DFT results

amorphous InGaZnO4 of low density (4.75 g/cm³), O atom (bonded to 2 In and 2 Ga at 1.88 to 2.27 Å), defect-free, quenched sample 3 / LAK on r2SCAN geometries (remark: such values missed their lab check; a learned potential made the glass) / C_Q (e²qQ/h) of ¹⁷O 2.50 MHz